| crystal | space group | case | theory | remark | result |
|---|---|---|---|---|---|
| cubic zinc telluride | - | beryllium atom occupying a zinc lattice site (Be(Zn)), using elemental reference phases for the atomic chemical potentials | r2SCAN+rVV10 with HSE06 band edges | not checked against measurements | energy of defect formation with the Fermi level at the gap centre 0.26 eV; most stable charge state with the Fermi level at midgap 0.00 e |
| MgZn7Se8 | F-43m | molybdenum interstitial (Mo(i)), ordered alloy, chemical potentials referenced to the elemental phases | r2SCAN with HSE06 band edges | a lower state may be missing; not checked against measurements | energy of defect formation with the Fermi level at the gap centre 3.75 eV; most stable charge state with the Fermi level at midgap 2 e |
| Al8SbAs7 | F-43m | Si on Sb's site, an ordered alloy, with the pure elements as reservoirs | HSE06 hybrid DFT | not checked against measurements | energy of defect formation with the Fermi level at the gap centre 1.04 eV; most stable charge state with the Fermi level at midgap -1 e; defect formation energy of the 0 charge state for EF at the valence band edge 1.58 eV; defect formation energy of the -1 charge state for EF at the valence band edge 1.87 eV |
| ceria (CeO2) | Fm-3m | boron atom occupying an oxygen lattice site (B(O)), using elemental reference phases for the atomic chemical potentials | r2SCAN with HSE06 band edges | an unsure finite-size correction; not checked against measurements | energy of defect formation with the Fermi level at the gap centre -1.03 eV; most stable charge state with the Fermi level at midgap 5 e |
| InAl3P4 | P-43m | calcium atom occupying an aluminum lattice site (Ca(Al)), ordered alloy, chemical potentials referenced to the elemental phases | rev-vdW-DF2 with HSE06 band edges | not converged with the cell's size; not checked against measurements | energy of defect formation with the Fermi level at the gap centre 0.74 eV; most stable charge state with the Fermi level at midgap -1 e |
| magnesium aluminate spinel | Fd-3m | platinum interstitial (Pt(i)), using elemental reference phases for the atomic chemical potentials | rev-vdW-DF2 with HSE06 band edges | a lower state may be missing; not checked against measurements | energy of defect formation with the Fermi level at the gap centre 8.32 eV; most stable charge state with the Fermi level at midgap 0.00 e |
| tetragonal perovskite barium titanate | - | silver atom occupying a barium lattice site (Ag(Ba)), using elemental reference phases for the atomic chemical potentials | rev-vdW-DF2 with HSE06 band edges | the perfect host is probably unstable at 0 K; not checked against measurements | energy of defect formation with the Fermi level at the gap centre 6.99 eV; most stable charge state with the Fermi level at midgap -1 e |
| rhombohedral lithium niobate | R3c | silver atom occupying a lithium lattice site (Ag(Li)), using elemental reference phases for the atomic chemical potentials | r2SCAN with HSE06 band edges | not checked against measurements | energy of defect formation with the Fermi level at the gap centre 4.21 eV; most stable charge state with the Fermi level at midgap 0.00 e |
| zircon-type hafnium silicate | - | barium atom occupying a silicon lattice site (Ba(Si)), using elemental reference phases for the atomic chemical potentials | r2SCAN with HSE06 band edges | not converged with the cell's size; not checked against measurements | energy of defect formation with the Fermi level at the gap centre 8.71 eV; most stable charge state with the Fermi level at midgap -2 e |
| HfZrO4 | P21 | Rh on Zr's site, an ordered alloy, with the pure elements as reservoirs | rev-vdW-DF2 with HSE06 band edges | not checked against measurements | energy of defect formation with the Fermi level at the gap centre 9.02 eV; most stable charge state with the Fermi level at midgap -1 e |
| In3AlAs4 | P-43m | rhenium atom occupying an indium lattice site (Re(In)), ordered alloy, chemical potentials referenced to the elemental phases | r2SCAN+rVV10 with HSE06 band edges | not checked against measurements | energy of defect formation with the Fermi level at the gap centre 3.26 eV; most stable charge state with the Fermi level at midgap 1 e |
| cubic lanthanum oxide | - | sulfur atom occupying an oxygen lattice site (S(O)), using elemental reference phases for the atomic chemical potentials | rev-vdW-DF2 with HSE06 band edges | not checked against measurements | energy of defect formation with the Fermi level at the gap centre 3.09 eV; most stable charge state with the Fermi level at midgap 0.00 e |
| zinc-blende boron arsenide | - | potassium interstitial (K(i)), using elemental reference phases for the atomic chemical potentials | r2SCAN with HSE06 band edges | a lower state may be missing; not checked against measurements | energy of defect formation with the Fermi level at the gap centre 9.29 eV; most stable charge state with the Fermi level at midgap 1 e |
| cuprite cuprous oxide | - | vanadium atom occupying a copper lattice site, using elemental reference phases for the atomic chemical potentials | r2SCAN with HSE06 band edges | not checked against measurements | energy of defect formation with the Fermi level at the gap centre -0.41 eV; most stable charge state with the Fermi level at midgap 1 e |
| tetragonal PbTiO3 | P4mm | Ca on Pb's site, with the pure elements as reservoirs | HSE06 hybrid DFT | not checked against measurements | energy of defect formation with the Fermi level at the gap centre -4.38 eV; most stable charge state with the Fermi level at midgap 0.00 e; defect formation energy of the 0 charge state for EF at the valence band edge -4.38 eV |
| GaAlSb2 | P-4m2 | Bi on Sb's site, an ordered alloy, with the pure elements as reservoirs | rev-vdW-DF2 with HSE06 band edges | not checked against measurements | energy of defect formation with the Fermi level at the gap centre 0.48 eV; most stable charge state with the Fermi level at midgap 0.00 e |
| PZT 50/50 (Pb2ZrTiO6) | R3m | manganese atom occupying a zirconium lattice site (Mn(Zr)), using elemental reference phases for the atomic chemical potentials | r2SCAN with HSE06 band edges | not checked against measurements | energy of defect formation with the Fermi level at the gap centre 4.96 eV; most stable charge state with the Fermi level at midgap 0.00 e |
| Al2SbAs | P-4m2 | nickel atom occupying an aluminum lattice site (Ni(Al)), ordered alloy, chemical potentials referenced to the elemental phases | rev-vdW-DF2 with HSE06 band edges | not checked against measurements | energy of defect formation with the Fermi level at the gap centre 1.72 eV; most stable charge state with the Fermi level at midgap 0.00 e |
| galena (PbS) | Fm-3m | Ge on Pb's site, with the pure elements as reservoirs | r2SCAN+rVV10 with HSE06 band edges | not checked against measurements | energy of defect formation with the Fermi level at the gap centre 1.16 eV; most stable charge state with the Fermi level at midgap 0.00 e |
| GaAl3P4 | P-43m | Sc on Ga's site, an ordered alloy, with the pure elements as reservoirs | HSE06 hybrid DFT | a hybrid suits this metal reservoir poorly; not checked against measurements | energy of defect formation with the Fermi level at the gap centre -0.74 eV; most stable charge state with the Fermi level at midgap 0.00 e; defect formation energy of the 0 charge state for EF at the valence band edge -0.74 eV |
| luzonite Ga3AlAs4 | - | ruthenium atom occupying a gallium lattice site (Ru(Ga)), ordered alloy, chemical potentials referenced to the elemental phases | HSE06 hybrid DFT | a hybrid suits this metal reservoir poorly; not checked against measurements | energy of defect formation with the Fermi level at the gap centre 2.16 eV; most stable charge state with the Fermi level at midgap 0.00 e; defect formation energy of the +1 charge state for EF at the valence band edge 1.45 eV; defect formation energy of the 0 charge state for EF at the valence band edge 2.16 eV; defect formation energy of the -1 charge state for EF at the valence band edge 3.30 eV; defect formation energy of the -2 charge state for EF at the valence band edge 4.90 eV |
| Al4Sb3As | P-43m | Ge on Al's site, an ordered alloy, with the pure elements as reservoirs | HSE06 hybrid DFT | a lower state may be missing; not checked against measurements | energy of defect formation with the Fermi level at the gap centre 1.18 eV; most stable charge state with the Fermi level at midgap 1 e; defect formation energy of the +1 charge state for EF at the valence band edge 0.47 eV; defect formation energy of the 0 charge state for EF at the valence band edge 1.67 eV; defect formation energy of the -1 charge state for EF at the valence band edge 3.09 eV |
| ScAl7N8 | Cm | Mn on Al's site, an ordered alloy, on the 2a site with 4 N neighbours at a mean 1.91 Å, with the pure elements as reservoirs | r2SCAN with HSE06 band edges | not checked against measurements | energy of defect formation with the Fermi level at the gap centre 2.83 eV; most stable charge state with the Fermi level at midgap -1 e |
| boron carbide (B4C) | Cm | phosphorus interstitial (P(i)), using elemental reference phases for the atomic chemical potentials | HSE06 hybrid DFT | a lower state may be missing; not checked against measurements | energy of defect formation with the Fermi level at the gap centre 6.61 eV; most stable charge state with the Fermi level at midgap 0.00 e; defect formation energy of the +3 charge state for EF at the valence band edge 4.36 eV; defect formation energy of the +1 charge state for EF at the valence band edge 5.36 eV; defect formation energy of the 0 charge state for EF at the valence band edge 6.61 eV; defect formation energy of the -1 charge state for EF at the valence band edge 8.54 eV |